At the RPBE//rev-vdW-DF2 level, the reaction Ru(chd)(CO)3* → Ru(cyclo[CH2CHCHCHCHCH])(CO)3* + H* on Ru(0001) precovered with 3.8 CO per nm² (1.59 nm² cell, chd: 1,3-cyclohexadiene) shows a forward barrier E_a,fwd, referenced to the adsorbed reactant of 1.34 eV and an apparent activation barrier, referenced to the gas-phase reactant of 0.53 eV.

At the HSE06 hybrid DFT level, the O_{C}–V_{C} complex in diamond (C) (charge +1, spin 1/2, about Cs symmetry, nucleus: C with 4 C at 1.53 to 1.55 Å, 2.42 Å from the atom with the most spin, mean of 2 alike, the lower in isotropic coupling's size of 2 such) (remark: may be spin-contaminated) shows a ¹³C Fermi contact term a of 29.5 MHz, a dipolar ¹³C hyperfine coupling constant T (A∥ = a_iso + 2T) of 4.61 MHz, a site spin magnetisation (Voronoi-cell integration) of 0.035 electrons, a s-projected spin magnetization within the atom's PAW sphere of 0.005 electrons and a PAW-sphere p spin population of the atom of 0.023 electrons.

According to optB86b-vdW on r²SCAN geometries, dissolved Rh in WSi2 (I4/mmm) (rich limits set by the pure elements or spontaneous vacancies, ignoring other compounds) (remark: not checked against measurements; may not be converged with the cell's size; this route is in doubt) has an activation energy for interstitial diffusion at equilibrium under W-rich conditions, referenced to the most stable site of 6.17 eV and an activation energy for interstitial diffusion at equilibrium under Si-rich conditions, referenced to the most stable site of 7.09 eV.

According to r2SCAN meta-GGA, Zn hopping between interstitial positions in W (Pm-3n, No. 223) (remark: not checked against measurements; activation energies built on it missed their lab check) has a 3D migration barrier of 0.30 eV.

According to PBEsol on HSE06 geometries, Cu_{La} in A-type La2O3 (charge +1, spin 1/2, about C1 symmetry, nucleus: La with 7 O at 2.34 to 2.82 Å, 2.73 Å from the atom with the most spin) (remark: a lower, rearranged state exists) has a site spin magnetisation (Voronoi-cell integration) of -0.005 electrons.

At the r2SCAN meta-GGA level, an O atom (bonded to 3 Ga; 3.95 Å from the defect) at an O vacancy holding one H (charge +1; as H on metal; the missing O was bonded to 3 Ga; nearest metals Ga at 1.9 Å, Ga at 2.1 Å, Ga at 2.1 Å, Ga at 3.0 Å and Ga at 3.2 Å) in amorphous Ga2O3 (remark: such values missed their lab check; a learned potential made the glass) shows a ¹⁷O QCC (C_Q) of 4.47 MHz and a quadrupole asymmetry parameter η of 0.59.

At the DFT (PBEsol) level, the Co solute atom at the (100) surface of Cu (Fm-3m, No. 225) (unreconstructed, with the step along [011], on the vicinal (9 -1 1) surface with terraces 11.4 Å wide, one Co per 7.6 Å of step, with Co in place of a top-layer Cu atom in the terrace's middle) shows a μ(Co) of 1.6 μB.

At the r2SCAN meta-GGA level, β-Ga2O3 (C2/m) with Ta on 4.17% of the Ga sites (1.6×10²¹ cm⁻³) (periodic array of neutral dopants, site beside 6 O, at the undoped r2SCAN lattice, site symmetry m, no spin-orbit coupling) (remark: not checked against measurements) shows an E − E_VBM of the second-lowest majority-spin Ta d level in the conduction band, band average of 4.77 eV, a lower edge of the second-lowest majority-spin Ta d resonance in the conduction band relative to the valence band maximum of 4.61 eV, a second-lowest majority-spin Ta d CB-level top, E − E_VBM of 5.00 eV, an electron occupancy of the next-to-lowest majority-spin Ta d level lying in the conduction band of 0.0 % and an on-site Ta contribution to the second-lowest majority-channel Ta d state in the conduction band of 69 %.

At the RPBE on r²SCAN geometries level, In migration by the vacancy mechanism in RuAl (Pm-3m) (on Al's site, paired with a vacancy of Al) (remark: not checked against measurements; a structure wasn't relaxed in its final electronic state; the vacancy wasn't relaxed in its final electronic state; in the lowest pair an atom of Ru has filled the Al vacancy and left its own site empty) shows an impurity–vacancy binding energy (positive if attractive) of 0.44 eV.

According to LAK on r²SCAN geometries, an O atom (bonded to 2 In and 1 Zn; 3.21 Å from the defect) at an O vacancy (charge +2; the missing O was bonded to 3 In; nearest metals In at 2.3 Å, In at 2.5 Å, In at 3.0 Å, In at 3.6 Å and In at 3.7 Å) in amorphous indium zinc oxide with an atomic In:Zn ratio of 5:1 (remark: such values missed their lab check; a learned potential made the glass; includes a lasting rearrangement of the glass) has a ¹⁷O QCC (C_Q) of 3.42 MHz.

At the r²SCAN+rVV10 level, a freestanding anatase (I41/amd) TiO2 (101) slab with 6 cation layers (2×1 cell, bare, doped with 1 Ta for Ti and 1 N for O per 39 Å² cell, dopants in the second cation layer) (remark: this method missed its lab check) shows a Ta dopant segregation energy from the center of the film (negative favors segregation) of -0.143 eV per Ta.

At the rev-vdW-DF2 level, an ordered monolayer of the amine C8H19N (R-NH2 → RNH2*, R = octyl) on bare Au(111) (3.92 molecules per nm², 2 per cell) (remark: this kind of calculation missed its lab check; without the herringbone reconstruction; not every molecule is bonded to the surface) shows a monolayer thickness d between the uppermost atoms of the uncoated substrate and of the molecules, neglecting H of 9.0 Å.